First-principles data

According to r²SCAN, a neutral Pt monovacancy (site 1 of 4) in Pt₈LaSr₃ (space group Cm, monoclinic) (36-atom supercell) has a mean radial displacement of the defect's first coordination shell (positive outward) of -0.009 Å and a largest host-atom relaxation distance of 0.077 Å.
According to r²SCAN, a neutral B monovacancy (site 2 of 2) in Ta₃MgB₈ (space group P6/mmm, hexagonal) (48-atom supercell) has a mean radial displacement of the defect's first coordination shell (positive outward) of -0.015 Å and a largest host-atom relaxation distance of 0.063 Å.
At the r²SCAN level, a neutral In monovacancy (site 2 of 2) in Al₃GaIn₂Sb₆ (space group P3m1, trigonal) (36-atom supercell) shows a mean radial displacement of the defect's first coordination shell (positive outward) of -0.404 Å and a largest host-atom relaxation distance of 0.493 Å.
At the GGA-PBEsol level, a neutral Fe monovacancy in AuPd₂Fe (space group P4/mmm, tetragonal) (32-atom supercell) shows a mean radial displacement of the defect's first coordination shell (positive outward) of -0.027 Å and a largest host-atom relaxation distance of 0.080 Å.
At the r²SCAN level, a neutral H monovacancy (site 2 of 2) in K₄H₃F (space group I4/mmm, tetragonal) (32-atom supercell) shows a mean radial displacement of the defect's first coordination shell (positive outward) of 0.067 Å and a largest host-atom relaxation distance of 0.074 Å.
At the r²SCAN level, a neutral Sb-on-Ti antisite in Hf3Ti2Sb3 (space group P63/mcm) (32-atom cell) shows a mean radial displacement of the defect's first coordination shell (positive outward) of 0.097 Å and a largest host-atom relaxation distance of 0.167 Å.
At the r²SCAN level, a neutral Al monovacancy (next to 3 Al, 12 Co and 1 Nb) in Al₂Co₈MoNb (space group P3m1, trigonal) (36-atom supercell) shows a mean radial displacement of the defect's first coordination shell (positive outward) of -0.020 Å and a largest host-atom relaxation distance of 0.171 Å.
At the r²SCAN level, a neutral Al-on-In antisite in Al₂In₂P₃As (space group Cmm2, orthorhombic) (32-atom supercell) shows a mean radial displacement of the defect's first coordination shell (positive outward) of -0.142 Å and a largest host-atom relaxation distance of 0.144 Å.
At the r²SCAN level, a neutral Co monovacancy in PtCoF₆ (space group P3̄1c, trigonal) (48-atom supercell) shows a mean radial displacement of the defect's first coordination shell (positive outward) of 0.081 Å and a largest host-atom relaxation distance of 0.099 Å.
According to r²SCAN, a neutral Co vacancy in CoCuO3 (space group R-3) (40-atom cell) has a mean radial displacement of the defect's first coordination shell (positive outward) of 0.150 Å and a largest host-atom relaxation distance of 0.216 Å.
At the r²SCAN level, a neutral Ge monovacancy (next to 3 S and 3 Te) in Sn₂Ge₂STe₃ (space group R3m, rhombohedral) (32-atom supercell) shows a mean radial displacement of the defect's first coordination shell (positive outward) of 0.030 Å and a largest host-atom relaxation distance of 0.570 Å.
According to r²SCAN, a neutral In-on-Ti antisite in In₅TiZr₄ (space group P4/mmm, tetragonal) (40-atom supercell) has a mean radial displacement of the defect's first coordination shell (positive outward) of 0.058 Å and a largest host-atom relaxation distance of 0.135 Å.
According to r²SCAN, a neutral Ge-on-Sn antisite (4-fold site) in Sn₃Ge₂SiN₈ (space group Cm, monoclinic) (28-atom supercell) has a mean radial displacement of the defect's first coordination shell (positive outward) of -0.105 Å and a largest host-atom relaxation distance of 0.127 Å.
At the r²SCAN level, a neutral Zr monovacancy in CrZrB (space group P4/nmm, tetragonal) (24-atom supercell) shows a mean radial displacement of the defect's first coordination shell (positive outward) of 0.053 Å and a largest host-atom relaxation distance of 0.100 Å.
According to r²SCAN, a neutral In-on-Sb antisite (site 1 of 4) in AlIn₅As₂Sb₄ (space group Pm, monoclinic) (24-atom supercell) has a mean radial displacement of the defect's first coordination shell (positive outward) of 0.004 Å and a largest host-atom relaxation distance of 0.105 Å.
According to r²SCAN, a neutral Sc-on-Sr antisite in RuScSr₂O₆ (space group C2/m, monoclinic) (30-atom supercell) (remark: not the ground state) has a mean radial displacement of the defect's first coordination shell (positive outward) of -0.065 Å and a largest host-atom relaxation distance of 0.479 Å.
According to r²SCAN, a neutral I-on-Na antisite (site 1 of 2) in RbNa4I5 (space group C2/m) (30-atom cell) has a mean radial displacement of the defect's first coordination shell (positive outward) of 0.232 Å and a largest host-atom relaxation distance of 0.573 Å.
At the r²SCAN level, a neutral N monovacancy in NiSrK₂N₆O₁₂ (space group Fm3̄, cubic) (44-atom supercell) shows a mean radial displacement of the defect's first coordination shell (positive outward) of -0.553 Å and a largest host-atom relaxation distance of 1.073 Å.
According to r²SCAN, a neutral Sb monovacancy in Pd₄YSb₂ (space group P4₂/mnm, tetragonal) (28-atom supercell) has a mean radial displacement of the defect's first coordination shell (positive outward) of -0.102 Å and a largest host-atom relaxation distance of 1.468 Å.
At the r²SCAN level, a neutral Cs-on-Rb antisite in Au₃Rb₂CsAs₂ (space group R3̄m, rhombohedral) (32-atom supercell) shows a mean radial displacement of the defect's first coordination shell (positive outward) of 0.019 Å and a largest host-atom relaxation distance of 0.039 Å.
According to GGA-PBEsol, a neutral Pt vacancy (4-fold site) in YPt2Ge2 (space group P4/nmm) (30-atom cell) has a mean radial displacement of the defect's first coordination shell (positive outward) of -0.226 Å and a largest host-atom relaxation distance of 0.229 Å.
At the r²SCAN level, a neutral O vacancy (site 4 of 4) in Mn2CuAs2O8 (space group P-1) (26-atom cell) shows a mean radial displacement of the defect's first coordination shell (positive outward) of -0.352 Å and a largest host-atom relaxation distance of 0.359 Å.
According to r²SCAN, a neutral Al monovacancy (site 2 of 6) in Al₃GaAs₄ (space group R3m, rhombohedral) (48-atom supercell) has a mean radial displacement of the defect's first coordination shell (positive outward) of -0.146 Å and a largest host-atom relaxation distance of 0.160 Å.
According to r²SCAN, a neutral Sb vacancy in GeSb2Te4 (space group R-3m) (28-atom cell) has a mean radial displacement of the defect's first coordination shell (positive outward) of -0.152 Å and a largest host-atom relaxation distance of 0.273 Å.
At the r²SCAN level, a neutral Pd vacancy in CoPd2Ni9 (space group P4/mmm) (48-atom cell) shows a mean radial displacement of the defect's first coordination shell (positive outward) of -0.070 Å and a largest host-atom relaxation distance of 0.083 Å.
At the r²SCAN level, a neutral Ge-on-Co antisite in ZnNiCoGe (space group F4̄3m, cubic) (32-atom supercell) shows a mean radial displacement of the defect's first coordination shell (positive outward) of 0.098 Å and a largest host-atom relaxation distance of 0.129 Å.
At the r²SCAN level, a neutral La monovacancy (site 1 of 2) in ZrLa₂SrO₆ (space group R3, rhombohedral) (70-atom supercell) shows a mean radial displacement of the defect's first coordination shell (positive outward) of 0.425 Å and a largest host-atom relaxation distance of 0.450 Å.
At the r²SCAN level, a neutral Pt monovacancy (next to 2 Ag and 10 Pt) in AgPt₇ (space group Fm3̄m, cubic) (32-atom supercell) shows a mean radial displacement of the defect's first coordination shell (positive outward) of -0.053 Å and a largest host-atom relaxation distance of 0.121 Å.
At the r²SCAN level, a neutral O vacancy (site 3 of 4) in HfW2TiO8 (space group Cmm2) (24-atom cell) shows a mean radial displacement of the defect's first coordination shell (positive outward) of -0.111 Å and a largest host-atom relaxation distance of 0.364 Å.
According to r²SCAN, a neutral S-on-Hg antisite in HgMg₃S₄ (space group Cmmm, orthorhombic) (32-atom supercell) has a mean radial displacement of the defect's first coordination shell (positive outward) of 0.024 Å and a largest host-atom relaxation distance of 0.509 Å.
According to r²SCAN+rVV10, a neutral Pb monovacancy in Pb₂GeBr₆ (space group P3̄1m, trigonal) (27-atom supercell) has a mean radial displacement of the defect's first coordination shell (positive outward) of 0.038 Å and a largest host-atom relaxation distance of 0.283 Å.
At the r²SCAN level, a neutral Te vacancy (site 5 of 5) in Cd3Zn3STe5 (space group P1) (24-atom cell) shows a mean radial displacement of the defect's first coordination shell (positive outward) of -0.078 Å and a largest host-atom relaxation distance of 0.855 Å.